With ωB97X-D3(BJ), we obtain for gaseous PMe2(NCO)⁺ (doublet, cation of: (isocyanato)dimethylphosphine) a ZPE of 2.451 eV.
With ωB97X-D3(BJ), we obtain for gaseous TaF2Cl3⁻ (doublet, anion of: trichlorodifluorotantalum) a ZPE of 0.202 eV, a min. harmonic vib. freq. of 84 cm⁻¹ and an ω$_{max}$ (harmonic) of 641 cm⁻¹.